First-principles data

a free-standing (110) film of 16 cation layers cut from polar orthorhombic (Pca21) Hf0.5Zr0.5O2, polar axis c, Hf and Zr in alternate planes, bare by PBEsol on r2SCAN+rVV10 geometries (remark: not checked against measurements) → surface formation energy (mean of both faces) 1.59 J/m², energy with respect to the bulk monoclinic (P21/c) phase 284.7 meV per cation, E(parent bulk) − E(monoclinic P21/c bulk) 55.8 meV per cation, absolute electrostatic potential energy difference between the vacuum regions on either side of the slab 0.01 eV
isolated slab with 8 metal-atom layers built from bulk P21/c HfO2 in the (111) orientation, in-plane lattice constants optimized, areas taken before relaxation, unpassivated by LDA on r2SCAN+rVV10 geometries (remark: not checked against measurements) → surface formation energy (mean of both faces) 1.56 J/m², energy with respect to the bulk monoclinic (P21/c) phase 296.3 meV per cation, absolute electrostatic potential energy difference between the vacuum regions on either side of the slab 0.00 eV
substrate-free ZrO2 film with a thickness of 7 cation layers, cut parallel to the (100) plane of the polar Pca21 crystal, without surface passivation, polar axis along [001] by HSE06 on r2SCAN+rVV10 geometries (remark: not checked against measurements) → surface formation energy (mean of both faces) 1.38 J/m², energy with respect to the bulk monoclinic (P21/c) phase 378.5 meV per cation, E(parent bulk) − E(monoclinic P21/c bulk) 62.7 meV per cation, absolute electrostatic potential energy difference between the vacuum regions on either side of the slab 0.01 eV